Simulation summary

Q: What does G0W0 with spin-orbit coupling give for XeTe2O2F10 (space group P2_1/c, monoclinic)?
A: The calculated electronic band gap is 6.20 eV.

Q: What does r2SCAN meta-GGA give for BaCr2As2 (space group I4/mmm)?
A: The bulk elastic modulus is 55 GPa.

Task: estimate the r2SCAN meta-GGA result for CuMn2O4 (space group Imma).
Answer: E_f -1.72 eV atom⁻¹

Q: What does r2SCAN meta-GGA give for Ba2HfTiO6 (space group P4mm, tetragonal)?
A: The E_f is -3.53 eV atom⁻¹.

Q: What does r2SCAN0 give for Sr7LuZr8(BO3)16 (space group P1) (remark: the magnetic order is undecided)?
A: The site magnetic moment (max.) is 0.43 μB and the μ_0M_s is 0.01 T.

Experimentally, K2Ag2GeSe4 (orthorhombic) has a density of 4.56 g/cm³ (X-ray density).
Task: estimate the r2SCAN meta-GGA result for K2Ag2GeSe4 (space group Fddd, orthorhombic).
Answer: ρ 4.48 g/cm³, decomposition energy ΔE_d (compound minus competing phases) -18 meV atom⁻¹ and crystal binding energy relative to isolated atoms 3.13 eV atom⁻¹

Task: estimate the r2SCAN meta-GGA result for ZnGa4As4S (space group R3m, rhombohedral).
Answer: average volume per atom 22.2 Å3/atom

Q: What does r2SCAN meta-GGA give for the (001) surface plane of ferric niobate (FeNbO4) (space group C2/m, monoclinic)?
A: The ionization potential is 6.41 eV.

Q: What does r2SCAN meta-GGA give for Nb5Pt (space group Cmmm, orthorhombic)?
A: The E_f is -0.27 eV atom⁻¹.

Q: What does r2SCAN meta-GGA give for YNiBiO (space group P4/nmm) (remark: the magnetic order is undecided)?
A: The total magnetic moment per atom is 0.15 Bohr magnetons per atom.

Task: estimate the r2SCAN+D4 result for niobium trisulphide (NbS3) (space group P2_1/m, monoclinic).
Answer: average volume per atom 19.2 Å3/atom

Task: estimate the r2SCAN meta-GGA result for the gallium interstitial (Ga(i)) in D88 Zr5Si3 (remark: with one Si atom pushed out of its site, with the framework broken).
Answer: Ga–host binding energy for a single guest atom 0.01 eV